Computed values

Formula; System; Theory; Remark; Result
amorphous WO3 with 4.1 OH per nm² (a model of tungsten's native oxide) versus amorphous SiO2 with 4.1 OH per nm²; initial uptake of HfCl4 with no inhibitor, precursor at 10 Pa; transition-state theory on optB88-vdW//r2SCAN+rVV10 (no better than guessing on published processes); "r2SCAN+rVV10 missed its lab check on sticking probabilities; first steps on ideal surfaces, not a film's selectivity; one patch of a glass that a learned potential made; the slab has a lower form; this approach missed its lab check on selectivity"; "log10 of the uptake rate on oxidised W over that on SiO2 at 150 °C 0.0; log10 of the uptake rate on oxidised W over that on SiO2 at 250 °C 0.0; log10 of the uptake rate on oxidised W over that on SiO2 at 350 °C 0.1"
a-InGaZnO4 (cooling rate 3 K/ps); "O atom (bonded to 1 In and 2 Ga; 2.68 Å from the defect) at interstitial H (charge -1; as H on metal; nearest metals In at 1.8 Å, Ga at 1.9 Å, Ga at 2.5 Å, Ga at 2.8 Å and In at 3.8 Å)"; HSE06 on r2SCAN geometries; "such values missed their lab check; a learned potential made the glass; usually not the lowest form at this charge; includes a lasting rearrangement of the glass"; ¹⁷O quadrupolar coupling constant C_Q 5.51 MHz
single Ni atom on freestanding graphene containing a 21.8° tilt grain boundary composed of 5-7 rings; -; r2SCAN+rVV10; not checked against measurements; cross-layer diffusion barrier starting at the landing site 3.79 eV
[Co(C4H3O6)(H2O)3]⁻ anion in water; "octahedral, quartet, ligand bound by 1 alcohol O, 1 alcohol OH and 1 carboxyl O, protonated at coordinated alcohol O; ligand, in any protonation state: L-tartrate"; B3LYP-D4/C-PCM with no outer waters; -; "bond length from Co to the ligand's alcohol O 1.966 Å; distance from the Co center to the coordinated carboxyl oxygen 2.126 Å; bond length from Co to the ligand's alcohol OH 2.290 Å; shortest Co–Ow bond distance 2.116 Å; longest Co–O(H2O) bond 2.192 Å"